{"formula": "Na4Au2SbAs", "sg": "Amm2, #38", "case": "-0.75% biaxial strain in the (100) plane", "xc": "PET-OMAD-S (machine-learned potential)", "strain energy Es [meV/atom]": 0.483, "mean in-plane stress (negative in compression) [GPa]": -0.441}
{"formula": "Hg5SSe4", "sg": "R3m, #160", "case": "-2% uniaxial strain along [0001]", "xc": "DFT-PBE", "strain energy Es [meV/atom]": 2.025, "uniaxial stress (tension positive) [GPa]": -1.073}